Calculated properties

Within AM05, Ga2Te5 (I4/m) (+1.12% shear strain between [001] and [100]) is found to have an E_strained − E_unstrained of 0.237 meV atom⁻¹ and a shear stress σ_s of 0.209 GPa.
monoclinic HfO2 was studied in hybrid DFT (HSE06), where its shortest O–neighbor distance in the first coordination shell equals 2.031 Å and its largest O–ligand distance in the first coordination shell equals 2.234 Å.
Within vdW-DF3-opt2, AuPd4 (I4/mmm) is found to have a D(E) averaged from about 0.2 eV below to about 0.2 eV above E_F of 1.687 states/eV per atom.
Within PBE0, Pb2CdSnS4 (P4mm) (+1% biaxial strain in the (001) plane) is found to have a theoretical E_g^dir of 1.088 eV.